Computed values

TaNb2AsP2 (Imm2, orthorhombic), neutral point defect As_i, 48-atom simulation cell, with respect to the elemental phases; r²SCAN+SOC (remark: doubtful: it includes the strain energy of another functional's geometry); formation energy E_f: 4.6 eV
RuRh7 (Fm-3m, cubic), neutral point defect O_i, 32-atom simulation cell, Rh-rich chemical potentials; DFT (PBEsol); formation energy E_f: 1.1 eV
Mg2Cd2S3Se (Cmmm, orthorhombic), neutral point defect v_Cd, 32-atom simulation cell, with respect to the elemental phases; hybrid DFT (HSE06) (remark: doubtful: it includes the strain energy of another functional's geometry); formation energy E_f: 3.6 eV
Y5AgCu2 (I4/mcm, tetragonal), neutral point defect v_Y (12-fold site), 32-atom simulation cell, with respect to the elemental phases; r²SCAN+SOC (remark: doubtful: it includes the strain energy of another functional's geometry); formation energy E_f: 1.9 eV
In3Ga2P5 (Imm2, orthorhombic), neutral point defect Cu_i, 30-atom simulation cell, with respect to the elemental phases; MACE-MPA-0 (machine-learned potential); formation energy E_f: 1.3 eV
Mo2CuAl9 (P312, trigonal), neutral point defect v_Al (site 3 of 4), 36-atom simulation cell, with respect to the elemental phases; r²SCAN+SOC (remark: doubtful: it includes the strain energy of another functional's geometry); formation energy E_f: 2.1 eV
TiAlN2 (I-42d, tetragonal), neutral point defect Ti_Al, 32-atom simulation cell, with respect to the elemental phases; PET-MAD-S 1.6 (machine-learned potential); formation energy E_f: -0.7 eV
Y3NiGa3Sn2 (P31m), neutral Ga-on-Sn antisite, 27-atom cell, from the pure elements; PET-OMAD-S (machine-learned potential); formation energy E_f: 0.0 eV
Y3PtAuAgIn3 (P3), neutral H interstitial, 27-atom cell, from the pure elements; DFT (r2SCAN); formation energy E_f: -0.4 eV
KAgC2 (P4/mmm, tetragonal), neutral point defect Ag_K, 32-atom simulation cell, with respect to the elemental phases; DFT (PBEsol); formation energy E_f: 2.9 eV
FeAsO4 (ferric arsenate) (C2, monoclinic), neutral point defect As_Fe, 24-atom simulation cell, with respect to the elemental phases; DFT (r2SCAN); formation energy E_f: 2.1 eV
ScInAl (P-6m2, hexagonal), neutral point defect v_Al, 36-atom simulation cell, with respect to the elemental phases; PET-OMat-S (machine-learned potential); formation energy E_f: 0.6 eV
Ca6Ag16N (Im-3m), neutral Ca interstitial, 46-atom cell, from the pure elements; DFT (PBEsol); formation energy E_f: 2.4 eV
CaIn2PbCl6 (R3, rhombohedral), neutral point defect In_i, 30-atom simulation cell, with respect to the elemental phases; OFR2 (remark: doubtful: it includes the strain energy of another functional's geometry); formation energy E_f: 1.1 eV
MgY3Ag4 (P4/mmm, tetragonal), neutral point defect v_Ag, 32-atom simulation cell, with respect to the elemental phases; DFT (r2SCAN); formation energy E_f: 1.2 eV
Mg4NiAu2 (R-3m, rhombohedral), neutral point defect Au_Mg (7-fold site), 28-atom simulation cell, with respect to the elemental phases; hybrid DFT (HSE06) (remark: doubtful: it includes the strain energy of another functional's geometry); formation energy E_f: 0.6 eV